Calculated properties

TiTaNb2 in P4/mmm; DFT-r2SCAN; absolute value of the spin moment μS at the Ti site (SOC included) 0.38 μ_B
Ca2B5O9Cl·H2O in Cc; r2SCAN + spin-orbit coupling; spin splitting of the valence band 0.00 meV; conduction-band spin splitting 0.00 meV
EuPd3 in Pm-3m; DFT-r2SCAN; electric field gradient Vzz at Pd -10.8 ×10²¹ V/m²; palladium electric field gradient (EFG) asymmetry parameter 0.00; Pd NQCC (absolute value) 172 MHz; maximum palladium nuclear quadrupole resonance (NQR) frequency 51.6 MHz
LaV(PO4)2 in C2/m; r2SCAN+U shifted to the HSE06 gap; refractive index at 589 nm for light polarized at 18° to a 1.74; RI at 589 nm (along b) 1.79; 589 nm refractive index for polarization 19° off the c-axis 1.81
La3Au2N in Cmcm; DFT-r2SCAN; computed energy gap including spin-orbit interaction 0.00 eV
La3Si3Cl2 in C2/m; r2SCAN+rVV10; ΔHf -1.54 eV/atom
Ag2TiGeO5 in Cmc21; DFT-r2SCAN; energy spacing of the two uppermost valence bands 0.00 eV
Ba2Pd3Ga5 in Ibam; DFT-r2SCAN; bare Drude plasma energy 2.93 eV; lowest principal unscreened plasma frequency 2.24 eV; lowest-energy plasmon 11.67 eV; LSPR quality factor −ε′/ε″ (λ = 633 nm) 0.63; solar absorptance of an opaque sample 36 %; visible light transmittance of a 10 nm film 36 %